First-principles data

At the PET-OMat-S (machine-learned potential) level, calcium lanthanum silicide (CaLaSi2) (Amm2, orthorhombic) shows an energy of formation of -0.64 eV per atom.
At the PBEsol level, scandium titanium phosphide (ScTiP) (P4/nmm, tetragonal) shows an energy of formation of -1.23 eV per atom.
According to PBEsol, Sc8In intermetallic (I4/mmm, tetragonal) has an energy of formation of -0.10 eV per atom.
According to PBEsol, YTa2Ga4 intermetallic (I4/mmm, tetragonal) has an energy of formation of -0.46 eV per atom.
At the BLYP level, ordered La3AsSe1.5S0.5 (C2, monoclinic) (remark: doubtful: it includes the strain energy of another functional's geometry) shows an energy of formation of -1.98 eV per atom.
At the r2SCAN level, silver hafnium tungsten oxide (Ag2HfWO6) (R-3, rhombohedral) shows an energy of formation of -2.09 eV per atom.
At the PBEsol level, Cd3SSe2 (P3m1) shows an energy of formation of -0.59 eV per atom.
According to vdW-DF-cx, copper tin lead telluride (Cu4SnPbTe6) (Cm, monoclinic) (remark: doubtful: it includes the strain energy of another functional's geometry) has an energy of formation of -0.04 eV per atom.
According to r2SCAN, KSrSb (F-43m) has an energy of formation of -0.92 eV per atom.
According to r2SCAN, HfNi5 (Cmmm) has an energy of formation of -0.25 eV per atom.
At the LAK level, scandium bismuth arsenide (Sc2BiAs) (R-3m, rhombohedral) (remark: doubtful: it includes the strain energy of another functional's geometry) shows an energy of formation of -0.97 eV per atom.
According to vdW-DF-C09, Br2HSc (P63/mmc, hexagonal) has an energy of formation of -1.76 eV per atom.
At the HSE06 level, ordered CsNa1.5Li0.5P (Pm, monoclinic) shows an energy of formation of -0.36 eV per atom.
At the PBEsol level, scandium nickel rhodium boride (Sc2Ni5RhB4) (Cmmm, orthorhombic) shows an energy of formation of -0.57 eV per atom.
According to RPA@r2SCAN, TiRhAl2 intermetallic (P4/mmm, tetragonal) has an energy of formation of -0.71 eV per atom.
At the PBEsol level, titanium platinum silicide (TiPtSi) (P63mc, hexagonal) shows an energy of formation of -0.99 eV per atom.
According to r2SCAN+SOC, Y2PtAg (Amm2) has an energy of formation of -0.83 eV per atom.
At the HSE06 level, niobium diboride (NbB2) (P63/mmc, hexagonal) shows an energy of formation of -0.74 eV per atom. As measured, NbB2 (P6/mmm) has a formation enthalpy of -251.2 kJ/mol (298 K).
According to MACE-MPA-0 (machine-learned potential), CrPd4 intermetallic (I4/m, tetragonal) (remark: not the ground state) has an energy of formation of -0.05 eV per atom.
According to r2SCAN, BaSr2Pb3SeS5 (Cm) has an energy of formation of -1.55 eV per atom.
At the SevenNet-0 (machine-learned potential) level, ordered BeS0.8Te0.2 (I-4m2, tetragonal) shows an energy of formation of -0.90 eV per atom.
At the PET-OMAD-S (machine-learned potential) level, C4Ge3Pb (Pm, monoclinic) shows an energy of formation of 0.88 eV per atom.
According to MS0, AsGeHf (P4/nmm, tetragonal) has an energy of formation of -0.69 eV per atom.
At the r2SCAN+D3(BJ) level, barium lanthanum telluride (BaLaTe2) (R-3m, rhombohedral) shows an energy of formation of -1.96 eV per atom.